Q: What does HSE06 give for chromium incorporated on the titanium sublattice in anatase TiO2 (charge -1, spin 3/2, about D2d symmetry, nucleus: Cr with 6 O at 1.97 to 1.98 Å, part of the defect and with the most spin) (remark: transition-metal guests' couplings missed their lab check; the orbital term is left out, and may be large)?
A: The smallest-magnitude principal HFCC A_ii(⁵³Cr) is 31.6 MHz, the intermediate-magnitude principal HFCC A_ii(⁵³Cr) is 31.9 MHz, the largest-magnitude principal value of the ⁵³Cr hyperfine tensor is 31.9 MHz and the core-electron part of the ⁵³Cr isotropic HFCC is 54.1 MHz.